First-principles data

B3LYP-D4/C-PCM gives the third intermediate in the aqueous cleavage of the Ge-N bond of GeF3-NH2 (a cluster model of the oxidised surface of a nitride of Ge) by acid hydrolysis with H3O⁺ (3 further explicit waters, etchant at 1 mol/L, associative path; at this point: adduct) a Ge-N distance (bond to the leaving group) of 1.988 Å.